Calculated properties

| crystal | symmetry | system | method | remark | result |
|---|---|---|---|---|---|
| fergusonite YNbO4 | C2/c | - | PBEsol | - | mh* (harmonic average over directions) 1.792 m_e; shear modulus (VRH average) 67.55 GPa; Hill-averaged Young's modulus 176.8 GPa; isotropic Poisson ratio (VRH) 0.309; longitudinal acoustic velocity (polycrystalline average) 6.586 km s⁻¹ |
| Br6 Ca1 Ge1 | Fm-3m, #225 | - | r2SCAN | doubtful: the gap is so narrow that the bands may be inverted | mh* (harmonic average over directions) 1.351 m_e |
| orthorhombic GeSe | - | +0.75% uniaxial strain along [010] | TM | doubtful | mh* (harmonic average over directions) 1.369 m_e |
| LiH4PCO3 | P21/c | +1.2% uniaxial strain along [010] | r2SCAN+D3(BJ) | doubtful: the cell may not be fully relaxed | mh* (harmonic average over directions) 3.884 m_e; strain-induced change in total energy 0.116 meV/atom; σ_uniaxial (tensile > 0) 0.236 GPa |
| wolframite-type ZnWO4 | - | -1% biaxial strain in the (010) plane | GAM | doubtful | mh* (harmonic average over directions) 1.500 m_e |
| CaGa2Se2Te2 | Cccm | +3.6% biaxial strain in the (001) plane | PBEsol | - | mh* (harmonic average over directions) 0.560 m_e; strain-induced change in total energy 16.92 meV/atom; direction-averaged in-plane stress σip (positive for tension) 2.577 GPa |
| Y2MnZrS6 | R3 | - | LDA | - | mh* (harmonic average over directions) 0.978 m_e; largest atomic spin magnetic moment 4.293 μ_B |
| YIn3AlN5 | R3m | - | PBEsol | - | mh* (harmonic average over directions) 0.437 m_e; shear modulus (VRH average) 32.73 GPa; Hill-averaged Young's modulus 90.95 GPa; elastic stiffness constant C11 209.3 GPa; elastic stiffness constant C12 102.5 GPa |
| Ge2TeS3 | C2 | -1% uniaxial strain along [010] | r2SCAN | doubtful | mh* (harmonic average over directions) 1.421 m_e |
| C8H6N2S6 | P21/c, #14 | at 0.5 GPa | r2SCAN+D3(BJ)-ATM | - | mh* (harmonic average over directions) 1.028 m_e |
| SnGeSSe | Pm | +0.75% shear strain between [100] and [001] | rev-vdW-DF2 | - | mh* (harmonic average over directions) 0.279 m_e; strain-induced change in total energy 0.077 meV/atom; shear stress 0.130 GPa |
| C22 F14 | P21/c, #14 | -1% biaxial strain in the (010) plane | r2SCAN+rVV10 | - | mh* (harmonic average over directions) 1.808 m_e |
| CoSb2-type IrN2 | - | -2.25% biaxial strain in the (100) plane | TM | doubtful | mh* (harmonic average over directions) 0.426 m_e |
| C51H33Cl3O4S4 | P1, #1 | at 2 GPa | r2SCAN+D3(BJ)-ATM | doubtful: the cell isn't fully relaxed | mh* (harmonic average over directions) 3.833 m_e |
| Ag1 K5 O2 Se1 | P4/mmm, #123 | +1% uniaxial strain along [001] | LDA | doubtful | mh* (harmonic average over directions) 2.146 m_e |
| C10H6Cl2N2S2 | P-1, #2 | at 2 GPa | r2SCAN | - | mh* (harmonic average over directions) 4.607 m_e |
| Cu1 O3 Si1 | Pmma, #51 | -2.4% biaxial strain in the (001) plane | r2SCAN+D3(BJ) | not the ground state; doubtful | mh* (harmonic average over directions) 2.022 m_e; strain-induced change in total energy 8.079 meV/atom |
| Cu2 Hg1 S2 Se2 Si1 | Fmm2, #42 | - | r2SCAN | - | mh* (harmonic average over directions) 0.385 m_e; shear modulus (VRH average) 26.96 GPa; Hill-averaged Young's modulus 71.80 GPa; isotropic Poisson ratio (VRH) 0.332; longitudinal acoustic velocity (polycrystalline average) 4.315 km s⁻¹ |
| hexagonal close-packed Ar | - | at 1 GPa | MS1 | - | mh* (harmonic average over directions) 2.773 m_e |
| O4 Rb2 Te1 | I4/mmm, #139 | - | LMBJ | doubtful | mh* (harmonic average over directions) 3.372 m_e |
| aluminum niobium oxide (Al3NbO7) | Pnma, #62 | - | r2SCAN | doubtful | mh* (harmonic average over directions) 4.011 m_e |
| Al2 As1 P1 | Pmn21, #31 | -2.4% uniaxial strain along [010] | OFR2 | - | mh* (harmonic average over directions) 0.403 m_e |
| Mg2 Pb3 S3 Se2 | Imm2, #44 | at 8 GPa | r2SCAN | - | mh* (harmonic average over directions) 0.229 m_e |
| Bi2Sb2SeTe5 | Cm | - | PBEsol+D3 | doubtful: the gap is so narrow that the bands may be inverted | mh* (harmonic average over directions) 0.180 m_e |
| alpha-AgGaO2 | - | +0.8% uniaxial strain along [0001] | TASK | doubtful | mh* (harmonic average over directions) 0.744 m_e |
| hafnium zirconium selenide (HfZr3Se12) | Cm, #8 | +1.5% uniaxial strain along [010] | r2SCAN+D3(BJ) | - | mh* (harmonic average over directions) 0.654 m_e; strain-induced change in total energy 2.073 meV/atom; σ_uniaxial (tensile > 0) 1.834 GPa |
| Cl2 F2 Ru1 | Cmmm, #65 | - | rVV10 | not the ground state; doubtful | mh* (harmonic average over directions) 1.632 m_e |
| potassium indium fluoride (KInF3) | R-3, #148 | - | r2SCAN | doubtful | mh* (harmonic average over directions) 2.160 m_e |
| cadmium zinc selenide (Cd4ZnSe5) | I-4, #82 | -3.6% biaxial strain in the (001) plane, other dimensions held | r2SCAN | - | mh* (harmonic average over directions) 0.250 m_e; strain-induced change in total energy 29.45 meV/atom; direction-averaged in-plane stress σip (positive for tension) -4.881 GPa |
| C26H26Br2N2Te3 | P-1, #2 | - | OFR2 | doubtful | mh* (harmonic average over directions) 2.881 m_e |
| zirconium platinum arsenide (Zr3Pt4As4) | I-42m, #121 | - | LDA | doubtful: the gap is so narrow that the bands may be inverted | mh* (harmonic average over directions) 0.215 m_e |
| Ge5 Si2 | R3m, #160 | - | PBEsol | - | mh* (harmonic average over directions) 0.075 m_e |